When a surface Ru atom (bonded to 9 Ru, and to C of the adsorbate; level with the adsorbate-free surface's top heavy atom; one of 3 alike) beside the adsorbed product of the step GaMe3 → GaMe2* + Me* on clean Ru(0001) (adsorbed at an areal density of 0.99/nm²) is calculated with r2SCAN+rVV10 (remark: the product may have lower forms), the shortest Ru–Ru bond is 2.59 Å, the d_max(Ru–Ru) is 2.73 Å and the ruthenium–carbon bond distance to the adsorbate is 2.28 Å.